- HfPdSi (space group Pnma), (001) surface, 15.0 Å film: SevenNet-l3i5+D3(BJ) (machine-learned potential) surface energy 2.64 J/m2
- α-Ca, (110) face, 7.8 Å film: PBE work function 2.76 eV [measured: Ca (Fm-3m): work function = 2.89 eV]
- Ge2SnSi3N8 (space group Pm): PBE computed band gap 2.63 eV
- TiN, (110) film, about 9 Å thick, with Hf for the outermost Ti: PBE density of states within about 0.2 eV of the Fermi level 0.562 states/eV per atom
- WO2, P substituting for O in a sheet, 12.5% P: PBE (remark: doubtful) work function 6.63 eV
- ZnCdO2 (space group P4/mmm): PBEsol density 7.505 g/cm³, mean distance to the nearest neighbour 2.259 Å, mean distance from Cd to its 6 nearest neighbours 2.264 Å, mean distance from Zn to its 6 nearest neighbours 2.264 Å
- Ge3SSeTe (space group P3m1), (11-20) face, 9.9 Å film: r2SCAN computed smallest direct gap 0.644 eV
- InAl2BSb4 (space group R3m), (11-20) face, 8.4 Å film: LDA surface energy 0.48 J/m2
- SnGe2SeTe2 (space group P3m1), (11-20) face, 8.5 Å film: PBE electron affinity 4.06 eV
- HfZrO4 (space group Pban): SevenNet-0 (machine-learned potential) formation energy -3.44 eV/atom
- NiPt (space group C2/m), (100) face, 17.4 Å film: PBEsol (remark: doubtful: it includes the strain energy of another functional's geometry) surface energy 2.34 J/m2
- GeSiCSn (space group R3m), (11-20) face, 9.4 Å film: PBEsol density of states within about 0.2 eV of the Fermi level 0.326 states/eV per atom